Computed values

Compound, Space group, System, Functional, Remark, Result, experiment
strontiofluorite (SrF2), -, -, DFT-r2SCAN, -, harmonic average of the effective mass of holes over crystal directions 2.257 mₑ, -
B3 AlP, -, -, WC, -, harmonic average of the effective mass of holes over crystal directions 0.335 mₑ, -
ZrSiC2, R3m, -, DFT-PBE, -, harmonic average of the effective mass of holes over crystal directions 0.757 mₑ, -
TiSi2C3, I-4m2, -, GLLB-SC, -, harmonic average of the effective mass of holes over crystal directions 0.754 mₑ, -
ZnGeN2, R-3m, -, DFT-PBEsol, -, harmonic average of the effective mass of holes over crystal directions 0.620 mₑ; Voigt–Reuss–Hill shear modulus 101.7 GPa; Hill-averaged Young's modulus 263.7 GPa; c11 446.2 GPa; c12 127.7 GPa, -
In2ScAlN4, R3m, -, vdW-DF-cx, -, harmonic average of the effective mass of holes over crystal directions 0.704 mₑ, -
ZnMgO2, P-4m2, (100) plane strained biaxially by +1%, SCAN, -, harmonic average of the effective mass of holes over crystal directions 0.903 mₑ; strain energy 1.715 meV/atom; mean in-plane stress σ∥ (positive = tensile) 2.529 GPa, -
zinc-blende GaP, F-43m, (001) plane strained biaxially by +1.6%, DFT-PBE, -, harmonic average of the effective mass of holes over crystal directions 0.182 mₑ; strain energy 4.307 meV/atom; mean in-plane stress σ∥ (positive = tensile) 2.021 GPa, unstrained GaP (F-43m): hole mass 0.5 m_e (298 K)
cristobalite-type BAsO4, I-4, -, DFT-PBEsol, doubtful, harmonic average of the effective mass of holes over crystal directions 2.186 mₑ, -
3C-SiC, F-43m, +4.5% biaxial strain in the (110) plane, GFN1-xTB (tight binding), -, harmonic average of the effective mass of holes over crystal directions 0.768 mₑ; strain energy 61.40 meV/atom; mean in-plane stress σ∥ (positive = tensile) 18.14 GPa, "unstrained SiC (3C, F-43m): hole mass 0.45 m_e"
periclase (MgO), -, -1.6% axial strain in the [001] direction, LAK, -, harmonic average of the effective mass of holes over crystal directions 0.916 mₑ; strain energy 1.165 meV/atom; uniaxial stress σ (positive in tension) -4.950 GPa, -
GaAl2Sb3, I-4m2, -, DFT-PBEsol, -, harmonic average of the effective mass of holes over crystal directions 0.121 mₑ, -